Crystal; Case; Theory; Remark; Result
gas-phase ligand exchange Ru(CH3)Cp(CO)2 + AlH3 → RuH(CH3)(CO)2 + AlH2Cp; -; PBE0-D3(BJ)//ωB97X-D3(BJ); not checked against measurements; reaction enthalpy at 298 K 133.7 kJ/mol
gas-phase reaction AlH2(N(CH3)2) → AlH(N(CH3)2) + H; -; PBE0-D3(BJ); not checked against measurements; "reaction enthalpy at 298 K 338.3 kJ/mol; reaction entropy at 298 K and 1 bar 122 J/(mol K)"
the gas-phase reaction ZrCl3(NiPr2) → ZrCl3(NHiPr) + propene; -; r2SCAN-D4//PBE0-D3(BJ); not checked against measurements; reaction enthalpy at 298 K 80.0 kJ/mol
gas-phase reaction Rh(Me-amd)(C2H4)2 + H2 → RhH(C2H4)2 + HMe-amd; Me-amd: N,N'-dimethylacetamidinato; r2SCAN-D4//PBE0-D3(BJ); not checked against measurements; reaction enthalpy at 298 K 94.9 kJ/mol
gas-phase reaction AlH2(CH3O) → AlH(CH3O) + H; -; ωB97M-V//PBE0-D3(BJ); not checked against measurements; reaction enthalpy at 298 K 359.8 kJ/mol
gas-phase reaction ZrBr4 + H2S → ZrBr3(SH) + HBr; -; PBE0-D3(BJ); not checked against measurements; "reaction enthalpy at 298 K 62.9 kJ/mol; reaction entropy at 298 K and 1 bar 23 J/(mol K)"
the gas-phase ligand exchange SiHCl3 + TiCl4 → SiCl4 + TiHCl3; -; r2SCAN-D4//ωB97X-D3(BJ); not checked against measurements; reaction enthalpy at 298 K 97.6 kJ/mol
gas-phase reaction Zr(MeCp)2Me(OMe) + NH3 → Zr(MeCp)2(NH2)(OMe) + CH4; -; CCSD(T)//PBE0-D3(BJ); not checked against measurements; reaction enthalpy at 298 K -87.8 kJ/mol
gas-phase ligand-exchange reaction InF3 + AlH3 → InHF2 + AlH2F; -; PBE0-D3(BJ)//ωB97X-D3(BJ); not checked against measurements; reaction enthalpy at 298 K -171.4 kJ/mol
gas-phase reaction Sc(Me-amd)Cp2 → ScHCp2 + CH3NC(CH3)NCH2; Me-amd: N,N'-dimethylacetamidinate; r2SCAN-D4//PBE0-D3(BJ); not checked against measurements; reaction enthalpy at 298 K 334.7 kJ/mol
gas-phase reaction IrH(CO)4 → Ir(CO)4 + H; -; optB88-vdW//PBE0-D3(BJ); not checked against measurements; reaction enthalpy at 298 K 291.0 kJ/mol
the gas-phase reaction Ti(C5Me5)Et3 → Ti(C5Me5)HEt2 + C2H4; -; r2SCAN-D4//PBE0-D3(BJ); not checked against measurements; reaction enthalpy at 298 K 107.2 kJ/mol
the gas-phase reaction MoH6 + NH3 → MoH5(NH2) + H2; -; r2SCAN-D4//PBE0-D3(BJ); not checked against measurements; reaction enthalpy at 298 K -93.0 kJ/mol
gas-phase reaction MoOF4 + Si(O)(OSiH3)2 → MoO(OSiF(OSiH3)2)F3; "second reactant: a molecular model of a silanone, which is an Si=O; surface modeled: silica"; PBE0-D3(BJ)//ωB97X-D3(BJ); "not checked against measurements; the new group bends back onto the metal, which a surface may not allow"; reaction enthalpy at 298 K -342.4 kJ/mol
homogeneous gas reaction SiHCl3 + CF3 → SiCl3 + CHF3 (abstraction route); -; CCSD(T)//ωB97X-D3(BJ); -; reaction enthalpy at 298 K -58.1 kJ/mol
gas-phase reaction Fe(Me-amd)3 + H2O → Fe(OH)(Me-amd)2 + HMe-amd; Me-amd: N,N'-dimethylacetamidinato; r2SCAN-D4//PBE0-D3(BJ); "not checked against measurements; a ground state's spin is unsure"; reaction enthalpy at 298 K 10.7 kJ/mol